DFT results

Formula & Case & Theory & Highest harmonic wavenumber [cm-1] \\
\hline
[Ru(C5H7O2)(OH)(H2O)3] species in an aqueous medium & octahedral, singlet, ligand bound by 2 carbonyl O; ligand, in any protonation state: acetylacetonate & B3LYP-D4/C-PCM with no outer waters & 3808 \\
aqueous [MoO(C2H4NO2)(OH)2(H2O)] & distorted octahedral, doublet, ligand bound by 1 amine N and 1 carboxyl O; ligand, in any protonation state: glycinate & B3LYP-D4/C-PCM with no outer waters & 3801 \\
[Zr(C3H3O4)(OH)(H2O)4]2+ cation in aqueous media & pentagonal bipyramidal, singlet, ligand bound by 2 carboxyl O, protonated at carboxyl O; ligand, in any protonation state: malonate & B3LYP-D4/C-PCM with no outer waters & 3864 \\
Ir(C2H7NO)(H2O)4³⁺ (aq) & octahedral, singlet, ligand bound by 1 alcohol OH and 1 amine N, protonated at coordinated alcohol O; ligand, in any protonation state: ethanolamine & B3LYP-D4/C-PCM with no outer waters & 3776 \\
[Bi(C2H7NO)(OH)(H2O)3]2+ cation in aqueous media & pentagonal pyramidal, singlet, ligand bound by 1 alcohol OH and 1 amine N, protonated at coordinated alcohol O; ligand, in any protonation state: ethanolamine & B3LYP-D4/C-PCM with no outer waters & 3826 \\